Calculated properties

r²SCAN run on ScCl₃, sheet finished: mean 2D Young's modulus = 23.04 N/m
GGA-PBE run on HfTe2, sheet (remark: doubtful: differences from other cells or methods may come from unequal k-meshes, smearings or other settings) finished: mean 2D Young's modulus = 43.49 N/m
SevenNet-0 (machine-learned potential) run on SnZrTeSSe₂, sheet finished: mean 2D Young's modulus = 26.78 N/m
MACE-MPA-0 (machine-learned potential) run on SnGePI, sheet (remark: doubtful: it relaxed to a cell whose proportions differ from the given one's by over 8%) finished: mean 2D Young's modulus = 26.51 N/m